First-principles data

* gaseous VCp⁺, quartet, cation of: (cyclopentadienyl)vanadium: ωB97X-D3(BJ) r(V-C) (center to ligand) 2.218 Å
* vapor-phase ligand metathesis of VOCl3 with Zn(C2H5)2 giving VO(C2H5)Cl2 and Zn(C2H5)Cl: ωB97X-D3(BJ) newly formed V–C bond distance in product 1 1.98 Å, Mayer bond index for the V-C bond formed in the first product 1.10, q_V (Hirshfeld, product 1) 0.46 e, length of the new zinc–chlorine bond in the second reaction product 2.11 Å, Zn-Cl Mayer BO (bond formed, product 2) 1.02, Hirshfeld partial charge q(Zn) in the second product 0.50 e